Calculated properties

Task: estimate the rev-vdW-DF2 result for SiBr2CH3(a) → SiBrCH3(a) + Br(a) on the Si-terminated (10-12) face of TaSi2.
Answer: transition-state Si–Br bond length for the bond being broken 2.79 angstrom, imaginary frequency of the transition state (magnitude, rigid slab) 8 1/cm, net Bader charge on the adsorbate in the activated complex -0.52 e and zero-point energy correction to the forward activation energy 0.00 eV